Computed values

According to PBEsol, neutral Ga on the Ag site in Ag3GaBi3S8 [R-3m] (30-atom cell, chemical potentials of the pure elements) has a formation energy of -0.97 eV.

At the PBEsol level, a neutral H interstitial in La4AsTe7 [P-4m2] (24-atom cell, from the pure elements) shows a formation energy of 1.09 eV.